Calculated properties

GeIn$_{2}$Na$_{2}$Se$_{6}$ (Cc, monoclinic) was studied in PBE0, where its theoretical minimum direct band gap equals 3.16 eV. Measurements on it find a band gap of 2.47 eV (monoclinic). Within rev-vdW-DF2, cotunnite-type lead dibromide is found to have a formation enthalpy of -0.93 eV atom⁻¹. As measured, it has a formation enthalpy of -277.4 kJ/mol, or -0.9584 eV/atom (298 K).